First-principles data

formula  case  method  remark  result
C dangling bond (backed by three Si, a C adatom over a second-layer C) near the interface of nitrided SiO2 on the polar faces of 4H-SiC  0.5 Å into the amorphous SiO2 from interface 1, the Si face, (0001), of 4H-SiC against nitrided SiO2, total charge +1, reaction: C-H + H on an anion → bare C + H2  HISS  one path at one site in one model; the bonds that change differ from those named; an end point may not be fully relaxed; the path dips below its start; the reactants have a lower arrangement; the same calculation in HSE06 missed its lab check  energy of the initial state relative to the neutral dangling bond alone, H2 in the gas and a hole at the valence edge of 4H-SiC -3.17 eV
Si dangling bond back-bonded to three C atoms near the Al2O3/4H-SiC(0001) interface  0.8 Å into the 4H-SiC from interface 1, the Si face, (0001), of 4H-SiC against Al2O3, total charge +1, reaction: Si-H + H on an anion → bare Si + H2  HISS  one path at one site in one model; the same calculation in HSE06 missed its lab check  energy of the initial state relative to the neutral dangling bond alone, H2 in the gas and a hole at the valence edge of 4H-SiC -3.81 eV; energy of the transition state relative to the neutral dangling bond alone, H2 in the gas and a hole at the valence edge of 4H-SiC -2.01 eV; energy of the final state relative to the neutral dangling bond alone, H2 in the gas and a hole at the valence edge of 4H-SiC -2.10 eV